optB88-vdW run on 1T-titanium(IV) telluride [P-3m1, No. 164], at 1 GPa finished: DOS near E_F (about ±0.2 eV) = 0.461 states/eV per atom, avg. Fermi velocity v_F = 4.645 10⁵ m/s
GGA-PBE run on PtCu3 [Pm-3m], at 5 GPa (remark: doubtful) finished: DOS near E_F (about ±0.2 eV) = 0.448 states/eV per atom, avg. Fermi velocity v_F = 5.284 10⁵ m/s
LDA run on AgSe3 [P4/mmm, No. 123] finished: DOS near E_F (about ±0.2 eV) = 0.416 states/eV per atom, avg. Fermi velocity v_F = 11.11 10⁵ m/s
WC run on TiWRu2 [P4/mmm] finished: DOS near E_F (about ±0.2 eV) = 0.695 states/eV per atom, avg. Fermi velocity v_F = 4.714 10⁵ m/s
GGA-PBE run on CuAu [Pm-3m, No. 221], on the lattice of CuZn finished: DOS near E_F (about ±0.2 eV) = 0.253 states/eV per atom, avg. Fermi velocity v_F = 13.76 10⁵ m/s
LDA run on Nb5CN4 [R-3m] finished: DOS near E_F (about ±0.2 eV) = 0.425 states/eV per atom
GGA-PBEsol run on tantalum disulphide (TaS2), two-dimensional crystal finished: DOS near E_F (about ±0.2 eV) = 0.734 states/eV per atom
optB86b-vdW run on beryllium (Be) [P6_3/mmc, No. 194] finished: DOS near E_F (about ±0.2 eV) = 0.067 states/eV per atom
LDA run on NiAs-type titanium(II) selenide finished: DOS near E_F (about ±0.2 eV) = 0.608 states/eV per atom, avg. Fermi velocity v_F = 2.598 10⁵ m/s
SCAN run on Ag2In [Amm2] finished: DOS near E_F (about ±0.2 eV) = 0.287 states/eV per atom
GGA-PBEsol run on PdPt2NiSi4 [Pm, No. 6], at 8 GPa finished: DOS near E_F (about ±0.2 eV) = 0.254 states/eV per atom
RPBE run on Hf3Ru3BiAsP [P-6, No. 174], at 2.5 GPa finished: DOS near E_F (about ±0.2 eV) = 0.443 states/eV per atom